DFT results

formula; symmetry; case; method; remark; result
amorphous HfO2 and amorphous SiO2 between TiN(001) electrodes with 1.7 more O per nm²; -; "added O atom (bonded to 4 Ti at 1.89 to 1.91 Å; 3.2 Å into the electrode from the electrode's outer plane against the amorphous HfO2) at interstitial O (3.2 Å into the electrode from the electrode's outer plane against the amorphous HfO2) in a stack"; r²SCAN ΔSCF; "atoms' shifts narrowly missed their lab check; one small model of the interface"; BE(O 1s) from the Fermi level after calibration against a single measured line 530.55 eV
aqueous-phase reaction in which H2O2 oxidizes the Ge-H bond of a Ge(GeH3)2(SiH3)-H cluster used to model SiGe; -; 3 extra explicit waters, c(etchant) = 1 mol/L, oxidation in one step; ωB97M-V/SMD//B3LYP-D4; "this method missed its lab check; probably too high, as this functional overestimates saddles with a long O-O bond"; electronic energy of the transition state relative to the separated reactants (Ge-O forms, H-O forms, Ge-H breaks, O-O breaks and 4 H transfers) 111.3 kJ/mol
hexagonal La2O3; P-3m1, trigonal; Nb substituting for La; HSE; this charge state isn't settled; "nearest-neighbor Nb-O distance (charge state +3) 1.87 Å; Nb displacement from the ideal lattice site, charge state +3 0.39 Å"
scission of chemisorbed Mo(PF3) into adsorbed Mo and adsorbed PF3 on tetragonal MoSi2(112) terminated by Si; -; -; r²SCAN+rVV10//rev-vdW-DF2; the same calculation in rev-vdW-DF2 missed its lab check; ETS − EIS, with the adsorbed reactant as initial state 1.59 eV
surface step Ta(CH3NCH2)(ads) → Ta(ads) + CH3NCH2(ads) on TaSi2(10-12) with Si termination; -; -; RPBE//rev-vdW-DF2; this method puts whole depositions too far uphill; reaction energy for separately adsorbed reactants and products 1.10 eV
five-coordinate site of GaF3(01-12); -; reaction Ga* + 3 F* + HNMe2(g) → Ga vacancy + GaF2(NMe2)(g) + HF(g) at a top Ga atom (originally bonded to 5 F), surface area of 2.01 nm² per cell; r²SCAN+rVV10; this method missed its lab check on which materials etch; ΔE_rxn per atom removed (overall reaction) 4.99 eV
MeOH adsorbed on bare θ-TaN(0001), ending in Ta; -; coverage 1.12 per nm², reacted: split into CH3O (on Ta) and H (on Ta), 1 O-H bond opened; rev-vdW-DF2; "the same calculation in r2SCAN+rVV10 missed its lab check; the surface is metastable, as it has a lower form; other products may be lower"; energy of reactive adsorption from the gas phase, negative for exothermic adsorption -3.47 eV
diamond cubic Si; -; C–Au complex (C_i–Au_Si), charge -2, spin 1/2, about Cs symmetry, nucleus: Si with 4 Si at 2.33 to 2.37 Å, 3.29 Å from the atom with the most spin, mean of 2 alike; PBEsol on HSE06 geometries; another electronic state than HSE06's; spin-up minus spin-down electron count in the atom's Voronoi cell 0.014 electrons
polar o-phase (Pca21) HfO2 (010) film with 5 layers of metal ions and vacuum on both sides; -; polar axis: c, adsorbates: none; r²SCAN on r²SCAN+rVV10 geometries; not checked against measurements; ΔE_bulk of the parent phase relative to the m-phase (P21/c) 61.7 meV per cation
amorphous InGaZnO4 (a-InGaZnO4); -; "Ga atom (bonded to 4 O; 2.24 Å from the defect) at interstitial H (charge -1; as a hydroxyl; nearest metals Zn at 2.2 Å, Ga at 2.2 Å, Ga at 2.6 Å, Zn at 2.8 Å and In at 3.1 Å)"; r²SCAN; "such values missed their lab check; a learned potential made the glass; metals trap two of the electrons, and in HSE06 such forms are almost never as stable as charge +1; includes a lasting rearrangement of the glass"; "C_Q(⁷¹Ga) 6.7 MHz; electric field gradient asymmetry parameter 0.18"
amorphous In-Ga-Zn oxide (In:Ga:Zn = 1:2:1); -; "O atom (neighbours Ga at 1.88 Å (which has 4 O), Zn at 2.03 Å (4 O), Zn at 2.05 Å (4 O); 3.58 Å from the defect) at an O vacancy (charge +2; the missing O was bonded to 1 In and 2 Ga; nearest metals In at 1.8 Å, Ga at 2.1 Å, Ga at 2.9 Å, Zn at 3.2 Å and Ga at 3.3 Å), 1 eV broadening, energy scale calibrated to ZnO's measured peak"; r²SCAN with half a core hole; "not checked against measurements; a learned potential made the glass"; "cross section at the 1st of 3 maxima in the O K-edge NEXAFS spectrum 1.61 Mb; X-ray absorption cross-section σ at the 2nd of 3 O K-edge peaks 0.94 Mb; O K-edge absorption cross section at the 3rd of 3 peaks 0.58 Mb"
a-InGaZnO (In:Ga:Zn = 2:1:1); -; "O atom (bonded to 2 Ga and 2 Zn; 2.90 Å from the defect) at an O vacancy (charge 0; the missing O was bonded to 1 Ga and 2 Zn; nearest metals Ga at 1.6 Å, Zn at 1.6 Å, Zn at 2.8 Å, Zn at 3.0 Å and Zn at 3.3 Å)"; LAK on r²SCAN geometries; "such values missed their lab check; a learned potential made the glass"; ¹⁷O quadrupolar coupling constant C_Q -2.24 MHz
bare TiN(100) compared with a-Si3N4 terminated by 4.3 NH2 and 4.3 NH groups per nm²; -; "initial uptake of RuO4 after the inhibitor ethanethiol (100 Pa; a full layer wherever it stays), precursor supplied at 10 Pa"; transition-state theory on optB88-vdW//r²SCAN+rVV10 (no better than guessing on published processes); "r2SCAN+rVV10 missed its lab check on sticking probabilities; first steps on ideal surfaces, not a film's selectivity; one patch of a glass that a learned potential made; the limits are for a further step that takes 1 s or no time; the slab has a lower form; this approach missed its lab check on selectivity; uptake on TiN(100) is rough"; "lower limit of lg(r_TiN(100)/r_Si3N4) at 350 °C 6.7; upper limit of log10 of the uptake rate on TiN(100) over that on Si3N4 at 350 °C 8.4"
a-SiO2 with an OH site density of 4.1 sites/nm²; -; "reaction O-H* + HfCl4 → O-HfCl3* + HCl at a full inhibitor layer of (dimethylamino)trimethylsilane (bound by SiMe3(NMe2) + H* → SiC3H9* + C2H7N; 2.8 per nm²), 1.45 nm² supercell, gas pressure 10 Pa"; transition-state theory on r²SCAN+rVV10; "not checked against measurements; one patch of a glass that a learned potential made; the slab has a lower form; with estimated vibrations"; "Arrhenius activation energy referenced to the adsorbed state at 250 °C 1.16 eV; log10 A (s⁻¹), reaction from the adsorbed state, 250 °C 11.6; log10 of the forward rate constant from the adsorbed state (s⁻¹) at 250 °C 0.5; log10(k_rev/s⁻¹) at 250 °C 6.6; base-10 logarithm of the reactive sticking coefficient, 250 °C -12.0"
polar orthorhombic (Pca21) ZrO2 with Gd on 12.5% of the cation sites, Ti on 6.25% of the cation sites and compensating vacancies on 3.12% of the O sites; -; stress-free, one quasi-random Zr26Gd4Ti2O62 cell; HSE; "not checked against measurements; the polar phase is strongly distorted"; one third of the trace of the optical dielectric tensor 4.62
F–Xe pair (neutral atoms, isolated); -; lowest-lying state found, unrestricted orbitals; scalar-relativistic r²SCAN; -; "mean-square total spin ⟨S²⟩ at a distance of 0.5 Å 0.76; mean-square total spin ⟨S²⟩ at a distance of 0.6 Å 0.75; mean-square total spin ⟨S²⟩ at a distance of 0.7 Å 0.75; mean-square total spin ⟨S²⟩ at a distance of 0.8 Å 0.75; mean-square total spin ⟨S²⟩ at a distance of 0.9 Å 0.76; mean-square total spin ⟨S²⟩ at a distance of 1 Å 0.75"
AlB2-type ZrB2; P6/mmm, hexagonal; r²SCAN geometry; LAK + Boltzmann transport with a constant mean free path; the same calculation in r2SCAN missed its lab check; "normal Hall coefficient at 295 K (low field along a, negative for n-type conduction) -18.1 ×10⁻¹⁰ m³/C; weak-field ordinary Hall constant at 295 K for a c-axis field (positive if hole-like) -11.5 ×10⁻¹⁰ m³/C; low-field ordinary Hall constant at 295 K, averaged over field directions (positive if hole-like) -15.9 ×10⁻¹⁰ m³/C"
NH3 adsorbed on the Ru(0001) surface precovered with 2.0 × 10^14 CH2CHCHCH2/cm²; -; in-plane cell area 1.02 nm²; rev-vdW-DF2; -; "total net Bader charge summed over the adsorbate atoms 0.10 e; ΔΦ_ads -0.49 eV; top harmonic vibrational frequency of the adsorbed species 3420 cm⁻¹"
an N dangling bond (backed by three Ga) with added H near the interface of SiO2 on the polar faces of Al0.25Ga0.75N; -; 1.1 Å into the Al0.25Ga0.75N from interface 2, the N face, (000-1), of Al0.25Ga0.75N against SiO2; HSE; "one site in one model; a lower structure may be missing; not checked against measurements"; "Eb(H) at constant q = 0 (vs. free H atom, Eb > 0 means bound) 4.64 eV; binding energy with respect to free atomic hydrogen for a mid-gap Fermi level in Al0.25Ga0.75N (positive means favourable) 4.64 eV; BE w.r.t. free H atom (positive = bound, EF at Al0.25Ga0.75N CB edge) 2.91 eV"
Al8Mo3; C2/m, monoclinic; Al-on-Mo antisite, Mo on Wyckoff site 4i, monoclinic β = 101°; r²SCAN; -; "relaxation volume V_rel calculated with a supercell of 220 lattice sites 3.6 Å³; nearest defect atom–Al distance 2.64 Å; distance of the Al defect atom from the centre of its site 0.56 Å"
tungsten at the Σ11 [1-10](332) symmetrical tilt grain boundary in body-centered cubic molybdenum; -; with 1.07 solute atoms per square nanometre; GGA-PBEsol; "the same calculation in r2SCAN missed its lab check; the solute's site lies off the boundary plane"; segregation energy at the most favorable segregation site, referenced to the lowest-energy bulk Mo site (negative means segregation is favorable) 0.01 eV
gaseous Ir(acac)(chd); -; name: (acetylacetonato)(1,3-cyclohexadiene)iridium; ωB97M-V//ωB97X-D3(BJ); not checked against measurements; "ionization energy without geometry relaxation 7.01 eV; adiabatic IE 6.80 eV; adiabatic electron affinity 0.09 eV; vertical detachment energy (VDE) of the anion 0.32 eV"
amorphous In-Ga-Zn oxide (In:Ga:Zn = 1:3:2); -; "O atom (bonded to 2 Ga and 1 Zn; 2.63 Å from the defect) at an O vacancy (charge +2; the missing O was bonded to 2 In, 1 Ga and 1 Zn; nearest metals In at 2.1 Å, Ga at 2.2 Å, Zn at 2.5 Å, Zn at 3.6 Å and In at 3.6 Å)"; LAK on r²SCAN geometries; "such values missed their lab check; a learned potential made the glass"; ¹⁷O quadrupolar coupling constant C_Q -2.98 MHz
ZnO (P63mc) with Mo on 2.78% of the Zn sites (1.2×10²¹ cm⁻³); -; periodic array of neutral dopants, at the undoped r2SCAN lattice, site symmetry 3m, no spin-orbit coupling; r²SCAN; the same calculation in HSE06 missed its lab check; "c-axis optical effective mass of the undoped host at the same electron density in the rigid-band approximation 0.551 m0; conductivity effective mass perpendicular to c (pristine host, rigid-band model, same electron density) 0.573 m0"
tetragonal (P42/nmc) phase of HfO2 doped with Y on 6.25% of cation sites, with 1.56% of the O sites vacant for charge compensation; -; epitaxial constraint: polar phase (111), biaxial strain +2%, orientation of lowest energy for this phase, 1 SQS, Hf30Y2O63; r²SCAN+rVV10; the tetragonal cell is distorted, and is tetragonal only on average; "mass density ρ 10.057 g/cc; effective polar vibrational mode frequency 257 cm⁻¹"
clean C54-TiSi2(001) slab; -; "surface Ti atom (bonded to H and 8 Si; level with the adsorbate-free surface's top heavy atom) beside intact adsorbed trisilylamine, adsorbed at an areal density of 0.64/nm²"; PBEsol ΔSCF on r²SCAN+rVV10 geometries; "its lab check passed, but had no case like this; the thin slab distorts; the surface is metastable, as it has a lower form; its calibration, in a metal, may not carry over; at best metastable, as a reacted form is lower; a bond of the surface opens"; Ti 2p3/2 core-electron binding energy (CEBE) from EF on a scale anchored to one measured line 453.66 eV
wurtzite ZnO; P6_3mc, hexagonal; Pd substituting for Zn, spin-polarized, total moment 2 μB at charge state +2 and 3 μB at charge state +1; HSE; "a lower electronic state was found; one vibration describes it poorly; such values missed their lab check"; "effective phonon energy ħΩ in charge state +2, along the +2/+1 configuration coordinate 42 meV; SHR in charge state +1, from the geometry of charge state +2 41; effective phonon energy ħΩ in charge state +1, along the +2/+1 configuration coordinate 38 meV; 0 K emission peak width (FWHM) for capture of a CBM electron by the +2 charge state 0.43 eV"
the reaction HCO* → CO* + H* on Rh(111) precovered with 6.0 CO per nm²; -; 1.01 nm² cell; optB88-vdW//rev-vdW-DF2; not checked against measurements; reaction energy for separately adsorbed reactants and products -0.83 eV
Kr–W pair (neutral atoms, isolated); -; ΔE = E_pair − ΣE_atom, lowest electronic state identified; scalar-relativistic LDA; "not checked against measurements; lacks spin-orbit coupling, which matters here"; "E_int at R = 3 Å -0.106 eV; E_int at R = 3.25 Å -0.123 eV"
gas-phase dissociative ionization e⁻ + TaCl(NMe2) → Ta(NMe2)⁺ + Cl + 2 e⁻; -; -; CCSD(T)//ωB97X-D3(BJ); "not checked against measurements; a ground state's spin is unsure"; thermodynamic threshold (T = 0 K) 11.65 eV
3C-SiC; F-43m; Al on C's site, charge +1, 2 unpaired electrons, no free-carrier scattering; PBEsol (partly with r²SCAN force constants) + T-matrix and Boltzmann transport; "the same calculation in r2SCAN missed its lab check on dopants that give free carriers; the defect's scattering is probably a little low; leaves out scattering by the defect's spin or reorientation; may not be converged in the phonon mesh; rough, as it's largely extrapolated to long waves; rough, as its electronic state depends on the k-points; sensitive to a small gap between the defect's levels"; lattice thermal conductivity at room temperature for a defect concentration of 1 × 10²¹ cm⁻³ 63.6 W m⁻¹ K⁻¹
IrSi; Pnma, orthorhombic; suspended 0.95 nm diameter [100]-oriented nanowire, 28 atoms per unit cell, composition Ir14Si14; r²SCAN; -; "bond deficit of the ideal cut normalised to the bulk bond count (r_cut = 2.89 Å) 21 %; undercoordinated atom fraction (as cut, before relaxation) 71 %"